Calculated properties

| crystal | space group | method | result |
|---|---|---|---|
| Ca$_2$CoNi$_3$As$_4$ | P-4m2, No. 115 | r²SCAN | partial DOS of Ca 3d states at E$_F$ per eV and Ca atom 0.23; partial DOS of Co 3d states at E$_F$ per eV and Co atom 0.83; partial DOS of Ni 3d states at E$_F$ per eV and Ni atom 0.43; partial DOS of As 4s states at E$_F$ per eV and As atom 0.039; partial DOS of As 4p states at E$_F$ per eV and As atom 0.31 |
| KSr(NH2)3 | P21/c | r²SCAN | conduction-band density-of-states effective mass 0.47 m_0; effective density of states in the conduction band at 300 K 8e+18 cm⁻³; spacing of the two lowest CBs 0.99 eV; hole effective mass m$_h$* 2.3 m_0; DOS effective mass m*$_{DOS}$ (holes) 3.3 m_0; N$_v$ at 300 K 1.5e+20 cm⁻³ |